formula  symmetry  system  functional  remark  result
shorted metal/AlN/metal structure ((0001)-oriented wurtzite film, Ru(0001) electrodes)  -  8 cation planes thick, hcp Ru strained to fit the film, abrupt single-domain model, with 1 N added for each outermost cation at its top interface  RPBE on r2SCAN+rVV10 geometries  not checked against measurements  change in mean electron barrier of both interfaces on polarization reversal (P$_{up}$ − P$_{down}$) -0.09 eV; energy difference between polarization states (up minus down) -2.92 J/m²
cubic TiC  Fm-3m  N trapped at a vacancy of Ti, N coordination: 5 Ti, host C off-site  RPBE on rescaled r2SCAN geometries  not checked against measurements; the lowest interstitial has a host atom off its site, which may take a high barrier to reach; in the undisturbed crystal it would dissolve less, bind to vacancies much more strongly and perhaps move faster; the lone vacancy reconstructs, with host C displaced off the lattice sites  binding energy of interstitial nitrogen to the vacancy excluding ZPE (positive for attraction) 2.81 eV; zero-point-corrected vacancy binding energy E$_{bind}$ of interstitial N (ZPE from r2SCAN, positive when binding is favorable) 2.81 eV
alpha-Al$_2$O$_3$  R-3c  Ca substitutional on Al next to a Ga substitutional on Al (CaAl–GaAl), charge 0, spin 1/2, about C1 symmetry, nucleus: Al with 6 O at 1.85 to 1.97 Å, 1.87 Å from the atom with the most spin  HSE06  the isotropic part lacks core polarization  smallest-magnitude principal value of the ²⁷Al hyperfine tensor -12.6 MHz; intermediate-magnitude principal value of the ²⁷Al hyperfine tensor -14.7 MHz; ²⁷Al principal hyperfine constant A$_{ii}$ (largest in magnitude) -15.3 MHz
amorphous InGaZnO_x (In/Ga/Zn molar ratio 2/1/2)  -  In atom (bonded to 6 O at 2.04 to 2.24 Å), pristine, quenched model 6  LAK on r2SCAN geometries  such values missed their lab check, which had only other elements; a learned potential made the glass  ¹¹⁵In NQCC (C_Q) -206 MHz
Si on Se's site in free-standing monolayer PdSe2 (pentagonal)  -  -  HSE06  a charge is only barely stable  stable charge state at midgap Fermi level 0.00 e; most positive stable charge state 0.00 e; smallest stable q (signed) -1 e
Zn in place of one Si atom 3.4 Å below the Si/Ti-terminated TiSi(210) surface  -  axes b < c < a  BEEF-vdW on rescaled rev-vdW-DF2 geometries  the same calculation in rev-vdW-DF2 missed its lab check on pure metals  formation energy of substitutional Zn on the Si site (referenced to the elemental solids) 1.38 eV; energy of the impurity at this site relative to the same kind of site 5.0 Å deep (negative means more stable here) 0.10 eV
Al on Si's site in a stack of amorphous HfO2 and amorphous SiO2 between TiN(001) electrodes with 1.7 more O per nm²  -  2.9 Å from the electrode's outer plane at interface 2 (with the amorphous SiO2), at a site bonded to 4 O, 8.6×10¹³ per cm²  r²SCAN  one site in one model; not checked against measurements  formation energy at the electrode's Fermi level (against fcc Al and Si) -0.69 eV
first intermediate in the aqueous cleavage of the Si-N bond of Si(NHSiH3)2(NH2)-NH2 (a cluster model of silicon nitride) by F⁻ with NH4⁺  -  3 further explicit waters, etchant at 1 mol/L, its parts already together, associative path; at this point: adduct  ωB97M-V/SMD//B3LYP-D4  -  Wiberg index of the scissile Si–N bond to the leaving group 0.73; IAO charge on the central Si atom 1.75 e; leaving-nitrogen IAO charge -1.00 e; Wiberg bond index (WBI) for the new Si-F bond 0.44
hexagonal Ti$_3$SiC$_2$  P6$_3$/mmc  Zr substitutional on Ti (ZrTi), most stable of the symmetry-inequivalent sites  optB86b-vdW on r2SCAN geometries  not checked against measurements  defect formation energy of dissolved Zr, chemical potentials fixed by bulk Zr and bulk Ti 0.38 eV
2H-MoSe$_2$  -  Mn substitutional on Mo (MnMo)  DD-RSH-CAM  a charge may not be stable; this method missed its lab check on levels  emission linewidth at 300 K for electron capture by the 0 charge state 0.18 eV
oxygen diffusion from below toward the Ir(100) surface  -  O coverage 1.7 nm⁻², lowest-energy subsurface site (depth ≤ 2.15 Å) → lowest-energy adsorption site  RPBE on rescaled rev-vdW-DF2 geometries  the same calculation in rev-vdW-DF2 missed its lab check; the real surface reconstructs, unlike this one  overall barrier height excluding zero-point energy 0.06 eV
reaction ZrCpCl* → ZrCl* + (Cp)* on Al-terminated D023-ZrAl3(110)  -  -  rev-vdW-DF2  a much lower path may exist; DFT didn't follow the whole path  d$_{TS}$(Zr-C), breaking bond 4.04 Å; ν‡ (magnitude of the imaginary frequency, fixed slab) 72 1/cm; q$_{Bader}$(ads) at the TS -0.19 e; ZPE difference between transition state and initial state -0.06 eV